DFT results

LAK on r2SCAN geometries predicts that an O atom (bonded to 2 In and 1 Zn; to 3 In and 1 Zn without the defect; 3.12 Å from the defect) at interstitial H (charge +1; as a hydroxyl; nearest metals In at 2.5 Å, In at 2.6 Å, Zn at 2.7 Å, In at 2.8 Å and Zn at 2.9 Å) in non-crystalline In-Zn oxide of metal composition In:Zn = 2:1 (remark: such values missed their lab check; a learned potential made the glass) has a quadrupole coupling C_Q of ¹⁷O of 2.45 MHz.
HSE06 gives the N$_{O}$–Si$_{Hf}$ pair in hafnium zirconate (HfZrO$_{4}$) [Pc] (polar orthorhombic phase, Hf and Zr in alternate (001) planes, charge 0, spin 1/2, on the O site with 2 Hf and 1 Zr at a mean 2.11 Å, about C1 symmetry, nucleus: O with 2 Zr at 2.01 to 2.15 Å and 1 Hf at 2.17 Å, 2.91 Å from the atom with the most spin) (remark: this charge is never the stable one) a principal ¹⁷O hyperfine value (smallest in size) of -3.22 MHz, a principal ¹⁷O hyperfine value (middle in size) of -3.32 MHz, a principal ¹⁷O hyperfine value (largest in size) of -11.5 MHz and a core-polarization part of the isotropic ¹⁷O hyperfine coupling of 2.03 MHz.
r2SCAN+rVV10 gives ZrN (100) surface, bare before adsorption, with 4.8 × 10¹⁴ S atoms/cm² adsorbed (0.84 nm² cell) (remark: a rebuilt layer, which a real surface needn't reach) a work function of 5.23 eV and a change in work function from the unmodified surface of 2.95 eV.
HISS predicts that F on O's site in amorphous In-Ga-Zn oxide (In:Ga:Zn = 1:3:2) (at an O site originally bonded to Ga at 1.87 Å, Ga at 1.87 Å, Ga at 1.88 Å) (remark: a learned potential made the glass; not checked against measurements; one site in one model; one of its charges may have a lower form) has a transition level below conduction band (+1/-1) of -0.47 eV.
r2SCAN+rVV10 predicts that wurtzite GaN with 33.3% Gd on the cation sublattice ((0001) film at +3% biaxial strain, one quasi-random Ga32Gd16N48 cell, uniform polarization reversal through the layered hexagonal structure) (remark: 4f levels left out) has a volume per cation site (at the transition state) of 26.63 Å³, a c/a ratio (at the transition state) of 1.427 and a theoretical band gap (at the transition state) of 1.5 eV.
PBEsol on r2SCAN geometries gives Cr migration by the vacancy mechanism in ScAl [Pm-3m] (on Al's site, paired with a vacancy of Al) (remark: not checked against measurements) a solute-vacancy binding energy (positive if they attract) of -0.08 eV.
RPBE//rev-vdW-DF2 gives the reaction Ni(CH2CHCH2)(Cp)* → Ni(CH2CHCH2)* + (Cp)* on Si-terminated NiSi2(111) precovered with 5.2 H per nm² (1.15 nm² cell) (remark: DFT didn't follow the whole path) an activation barrier from the adsorbed reactant of 0.48 eV and an energy of the transition state relative to the gas-phase reactant of 0.31 eV.
r2SCAN gives a Ga atom (with a share of the trapped electrons; neighbours O at 1.90, 1.91, 1.93 and 2.21 Å; nearest metal Ga at 2.48 Å; 1.76 Å from the defect) at an O vacancy with one H 2.6 Å away (charge -1; as H on metal; the missing O was bonded to 4 Ga; the metals nearest to the vacant site are Ga at 1.5 Å, Ga at 1.8 Å, Ga at 2.3 Å, Ga at 2.3 Å and Ga at 3.3 Å) in amorphous Ga2O3 (remark: not checked against measurements; a learned potential made the glass; metals trap two of the electrons; without the cell's charged background, about 0.2 eV higher per unit of positive charge; with the core hole its sign may differ) an initial-state Ga 1s binding-energy shift (relative to its element's mean in the defect-free film) of -0.25 eV and an initial-state Ga 1s binding-energy shift (relative to the same atom without the defect) of -0.18 eV.
RPBE on rescaled r2SCAN geometries gives B migration by the interstitial mechanism in RuO2 [P42/mnm] (remark: not checked against measurements; run without spin, though r2SCAN would give the crystal moments) a migration barrier for diffusion along [001] (without zero-point energy) of 1.21 eV and a migration barrier for diffusion along [001] (with zero-point energy from r2SCAN) of 1.17 eV.
r2SCAN on r2SCAN+rVV10 geometries gives a surface O atom (bonded to 2 Al, and to Co of the adsorbate; accepting an H bond from O; 0.1 Å below the adsorbate-free surface's top heavy atom) beside the adsorbed product of the step O-H* + CoCp(CO)2 → O-Co(CO)2* + CpH on hydroxylated α-Al$_{2}$O$_{3}$ (0001) facet with bridge-bonded OH at a surface concentration of 15.3/nm² (coverage 0.73 per nm²) (remark: the product may have lower forms) a Bader charge of O (ground state) of -1.40 e and a Bader charge of O (with the core hole, counting its charge) of -0.85 e.
transition-state theory on r2SCAN+rVV10 gives the etch step (*O)2SiCl2 + HCl(g) + H2O(g) → (*O)SiCl3 + *OH + H2O(g) (HCl breaking the Si-O back bond, with H2O as the proton's relay) on α-quartz SiO$_{2}$(0001) with a silanol number of 9.7 OH/nm² (all geminal) (1.44 nm² cell) (remark: this method missed its lab check on barriers; a lower path may exist; a proton is already shared or passed in the adsorbed state) a log10 of the rate constant of crossing the barrier in s⁻¹ (from the adsorbed state, 25 °C) of -24.4, a log10 of the rate constant of crossing the barrier in s⁻¹ (from the adsorbed state, 250 °C) of -9.1 and a log10 of the rate constant of crossing the barrier in s⁻¹ (from the adsorbed state, 600 °C) of -1.0.
harmonic transition-state theory on rev-vdW-DF2 predicts that NH$_{3}$* → NH$_{2}$* + H* on Cp-precovered Rh(211) (1.7 Cp/nm²) (1.78 nm² cell) (remark: this method missed its lab check on clean surfaces' barriers; the search may have missed a lower arrangement of the layer) has a log10 of the forward rate constant in s⁻¹ (200 °C) of 5.0, a log10 of the forward rate constant in s⁻¹ (300 °C) of 6.2, a log10 of the forward rate constant in s⁻¹ (400 °C) of 7.1 and a log10 of the backward rate constant in s⁻¹ (300 °C, per site at unit coverages) of 1.7.
HISS predicts that Au$_{Zn}$ in wurtzite zinc monoxide (net spin 1 μB at charge 0 and 0 μB at charge -1) (remark: such values missed their lab check) has a relaxation energy (charge 0, from the geometry of charge -1) of 0.99 eV, a Huang Rhys factor (charge 0, from the geometry of charge -1) of 37, an effective phonon energy (charge 0, along the 0/-1 configuration coordinate) of 23 meV, a relaxation energy (charge -1, from the geometry of charge 0) of 1.10 eV, a Huang Rhys factor (charge -1, from the geometry of charge 0) of 55 and an effective phonon energy (charge -1, along the 0/-1 configuration coordinate) of 17 meV.
ωB97X-D3(BJ) predicts that the pre-reactive complex in the gas-phase reaction of Al(CH3)3 with (CH3)2NNH2 forming Al(CH3N(CH3)NH)(CH3)2 and CH4 (multiplicity = 1) has a Al-C distance (bond that the reaction breaks) of 1.98 Å, a Al-C Mayer bond order (bond that the reaction breaks) of 1.03, a H-N distance (bond that the reaction breaks) of 1.02 Å, a H-N Mayer bond order (bond that the reaction breaks) of 0.97, a Al-N distance (bond that the reaction forms) of 2.06 Å and a Al-N Mayer bond order (bond that the reaction forms) of 0.49.
harmonic transition-state theory on RPBE//rev-vdW-DF2 gives the reaction HfCpCl3* + Si* → HfCpCl2* + SiCl* on Si-terminated HfSi(210) (axes b < c < a) (remark: no saddle, and the path may rise further) a log10 of the forward rate constant in s⁻¹ (200 °C, per site at unit coverages) of 3.9, a log10 of the forward rate constant in s⁻¹ (300 °C, per site at unit coverages) of 5.5, a log10 of the forward rate constant in s⁻¹ (400 °C, per site at unit coverages) of 6.6 and a log10 of the backward rate constant in s⁻¹ (300 °C, per site at unit coverages) of 4.4.
rev-vdW-DF2//r2SCAN+rVV10 gives the reaction BCl* → B* + Cl* (decomposition of an adsorbed fragment; the group's Cl moves to a surface Ge atom that is bonded to its site) bridging neighbouring atoms of two dimers in one row (Si and Si) on otherwise clean Si0.5Ge0.5(001)-2×1, strained to the lattice of Si (−2.0%) (2.36 nm² cell) (remark: not checked against measurements; a state with two lone dangling bonds may have a lower, spin-polarized form; one random arrangement of the alloy; the reference surface relaxed to a lower form) a reaction energy of 0.48 eV.